Formula	Symmetry	System	Method	Remark	Result
hydrogenated amorphous carbon (a-C:H) with 36% H (modelled as C96H54)	-	one HCl molecule, at one cell's lowest site, centred 2.66 Å from the nearest atom of the undisturbed glass, closest contact H to C 1.99 Å, at rest	r2SCAN+rVV10	the glass is a bond-switching model; for the intact gas, which may also react with the glass	QTAIM charge of the molecule -0.07 e; length of the intramolecular bond (r$_{intra}$) 1.326 Å; largest atomic displacement u$_{max}$ (glass atoms only) 0.05 Å; host strain energy 0.01 eV
electron-induced dipolar dissociation of gaseous Al(SiH$_3$)Cl$_2$ into Cl⁻ and Al(SiH$_3$)Cl⁺	-	-	CCSD(T)//ωB97X-D3(BJ)	not checked against measurements	0 K thermochemical threshold energy 8.28 eV
the gas-phase ligand exchange MoO2F2 + SiH2Cl2 → MoO2ClF + SiH2ClF	-	-	ωB97M-V//ωB97X-D3(BJ)	-	Eckart transmission coefficient for the highest-energy transition state at 100 °C 1; Eckart transmission coefficient for the highest-energy transition state at 200 °C 1; Eckart transmission coefficient for the highest-energy transition state at 300 °C 1; Eckart transmission coefficient for the highest-energy transition state at 400 °C 1
Sn substitution for Si at the (112)[1$\bar{1}$0] symmetric tilt GB in C11b-type MoSi$_2$	-	area per solute atom of 0.82 nm²	GGA-PBEsol	not checked against measurements; the solute relaxes over 1 Å off that site	min E$_{seg}$ vs. substitutional solute in bulk MoSi$_2$ (E$_{seg}$ < 0: segregation favored) -0.92 eV
4H-SiC	-	Sc$_{Si}$, quasi-cubic Si site, spin moment 1 μB in charge state 0 and 0 μB in charge state -1	r²SCAN	from an extrapolated curve; such barriers missed their lab check, and real ones can be far lower	classical activation energy for hole capture at charge -1, from the CC diagram 0.01 eV
gas-phase reaction TaCl2(NMe2)3 → TaCl2(NMe2)2 + NMe2	-	-	a collision-limit estimate on ωB97M-V//PBE0-D3(BJ)	not checked against measurements	upper bound on log10(k∞/s⁻¹) at 200 °C -10.9; upper bound on log10(k∞/s⁻¹) at 300 °C -5.6; upper bound on log10(k∞/s⁻¹) at 400 °C -1.9
neutral Te atom interacting with a neutral I atom in vacuum	-	lowest state found, referenced to the free atoms	scalar-relativistic ωB97M-V	not checked against measurements	pair interaction energy at an interatomic distance of 1.4 Å 68.28 eV; pair interaction energy at an interatomic distance of 1.5 Å 46.96 eV; pair interaction energy at an interatomic distance of 1.6 Å 31.86 eV; pair interaction energy at an interatomic distance of 1.8 Å 13.49 eV; pair interaction energy at an interatomic distance of 2 Å 4.413 eV; pair interaction energy at an interatomic distance of 2.2 Å 0.197 eV
RuAl	Pm$\bar{3}$m	freestanding 0.42 nm thick membrane with (110) surface orientation, made, [001] transport, 2 ML slab, 300 K	PBEsol + non-self-consistent spin-orbit coupling on rescaled r2SCAN geometries	not checked against measurements	conductance per unit width in the ballistic limit (Fermi energy shifted by -0.2 eV) 5.67 G₀/nm; conductance per unit width in the ballistic limit (Fermi energy shifted by -0.1 eV) 5.66 G₀/nm; conductance per unit width in the ballistic limit (Fermi energy shifted by +0.1 eV) 4.53 G₀/nm; conductance per unit width in the ballistic limit (Fermi energy shifted by +0.2 eV) 4.32 G₀/nm